Calculated properties

Formula	Space group	Case	Functional	Result
YFeGa	Imma, No. 74	-	r²SCAN	shear modulus 52 GPa; Young's modulus 128 GPa
ordered Cd0.2Zn0.8Te0.8Se0.2(010) surface	Imm2, No. 44	-	HSE06, as a correction to r²SCAN+rVV10	ionisation energy by HSE06 5.71 eV; electron affinity by HSE06 3.68 eV
Zr3Co8Cu	R-3m, No. 166	-	r²SCAN	volume 13.4 Å³ per atom
HfPt8	I4/mmm	(411) surface	r²SCAN	surface energy 1.99 J/m²
Bi16Zr7SiO40	Cm	-	r²SCAN	volume 13.2 Å³ per atom
ZnCo3Fe8O16	P1	-	r²SCAN+U	magnetic moment 0.68 μB per atom
LaPt2Si2(101) surface	P4/nmm, No. 129	-	r²SCAN	surface energy 1.40 J/m²
PdGa15Ge4Sb8Te4	Cm, No. 8	-	r²SCAN+rVV10	formation energy -0.18 eV per atom